{"compound": "tetragonal In5PtRh4", "space_group": "P4/mmm", "method": "DFT (r2SCAN)", "N(EF) [per eV per atom]": 0.36}
{"compound": "orthorhombic Cu4NdP2", "space_group": "Pnnm", "method": "DFT (r2SCAN)", "N(EF) [per eV per atom]": 0.19}
{"compound": "tetragonal CoFe4Zr5", "space_group": "P4/mmm", "method": "DFT (r2SCAN)", "N(EF) [per eV per atom]": 0.51}
{"compound": "tetragonal In3Rh4Fe", "space_group": "P4/mmm", "method": "DFT (r2SCAN)", "N(EF) [per eV per atom]": 0.32}
{"compound": "CsCd4As3", "space_group": "R-3m", "method": "r²SCAN+rVV10", "N(EF) [per eV per atom]": 0.013}
{"compound": "cubic InAg2Mg", "space_group": "Fm-3m", "method": "DFT (r2SCAN)", "N(EF) [per eV per atom]": 0.20}
{"compound": "orthorhombic ordered Hf1.5Zr2.5N", "space_group": "Ibam", "method": "DFT (r2SCAN)", "N(EF) [per eV per atom]": 0.83}
{"compound": "tetragonal Pt4BaGe4", "space_group": "I4/m", "method": "DFT (r2SCAN)", "N(EF) [per eV per atom]": 0.29}